BaLa3Se4 (space group Cmmm) / r2SCAN+rVV10 / absorption cross section per unit volume of a small sphere in water from 400 to 700 nm: 20 μm²/μm³ / absorption cross section per unit volume of a small sphere in water from 700 to 1350 nm: 29 μm²/μm³
triclinic Cr₂H₃Li₄O₁₆P₄ (space group P1) / r2SCAN+U / magnetic polarization J: 0.28 T
cubic CuF₁₂K₄Mg₃ (space group Im3̄m) / r²SCAN / E_form: -3.3 eV/atom
monoclinic Cu₂F₆Sr (space group C2/m) / r2SCAN+U / per-atom electron population of the occupied Cu(3d) states: 9.1 / occupied Cu 3d band centre relative to the VBM: -2.75 eV / per-atom electron population of the occupied F(2p) states: 5.7 / occupied F 2p band centre relative to the VBM: -2.88 eV